compound, symmetry, system, functional, result, experiment
delta′-niobium nitride, -, "under uniaxial strain of +1.6% in the [0001] direction, other dimensions fixed", DFT (LDA), frequency of the lowest Γ-point optical mode (negative values denote imaginary frequencies) 181.2 cm^-1, -
CuBiS₂ (copper bismuth sulfide), No. 62, -1.6% uniaxial strain parallel to [001], sX-LDA, calculated VBM–CBM gap 1.3 eV, unstrained CuBiS2 (Pnma): band gap 1.65 eV